Computed values

SnHfSe4 (#10)
functional: vdW-DF-cx
DOS within ~0.4 eV of E_F: 0.279 states/eV per atom

Pb7S3Se4 (#160)
functional: HSE06
remark: doubtful
conduction-band effective mass: 0.15 m0

MnW3Ta2 (#166)
functional: AM05
DOS within ~0.2 eV of E_F: 0.998 states/eV per atom
spin polarization ratio near the Fermi energy: 31.10 %
largest atomic spin magnetic moment: 1.488 μ_B

Au2InSn2Sb (P-4m2)
functional: PBEsol
volume per atom: 25 A^3/atom

ZnSiN2 (#160), +2.25% shear strain between [1-100] and [0001]
functional: DD-r²SCANH
theoretical lowest direct band-gap energy E_dir: 2.383 eV

LaMg6Ca (#187)
functional: PET-OMat-S (machine-learned potential)
enthalpy of formation: -0.1 eV/atom

AgPtY2 (#38)
functional: SOGGA
enthalpy of formation: -0.7 eV/atom

YLaK2O4 (#10), +3.38% shear strain between [010] and [001]
functional: r²SCAN+D3(BJ)
theoretical lowest direct band-gap energy E_dir: 4.026 eV

MgK2Te2 (#72)
functional: r2SCAN
remark: without LO-TO splitting
highest optical phonon frequency at Γ: 291 cm-1

Al3Ni2Pt (#123)
functional: GAM
enthalpy of formation: -0.7 eV/atom

SrLiP (#129)
functional: LDA
elastic stiffness constant C13: 36.18 GPa
elastic stiffness constant C33: 72.83 GPa
elastic stiffness constant C44: 37.59 GPa
Voigt-Reuss-Hill Poisson ratio ν_VRH: 0.219
polycrystalline longitudinal elastic wave velocity v_l: 5.505 km s⁻¹
speed of sound (shear waves, polycrystal): 3.301 km s⁻¹

Bi2MgSrCs2 (#115)
functional: LDA
theoretical lowest direct band-gap energy E_dir: 0.754 eV

MoWSi2C4 (#156)
functional: PBEsol+DMFT
long-time d-shell moment in the paramagnet (maximum over sites): 0.136 μ_B
largest equal-time local magnetic moment of any d shell: 1.728 μ_B
quasi-particle mass in units of the bare band mass: 1.082

Al3B2As5 (#44), +1.5% biaxial strain in the (100) plane
functional: LMBJ
theoretical lowest direct band-gap energy E_dir: 1.416 eV

LiIBr2 (#166)
functional: PBEsol
remark: without LO-TO splitting
highest optical phonon frequency at Γ: 228 cm-1

GaIn2N3 (#164), +0.75% uniaxial strain along [0001]
functional: PBEsol
remark: without LO-TO splitting
highest optical phonon frequency at Γ: 554 cm-1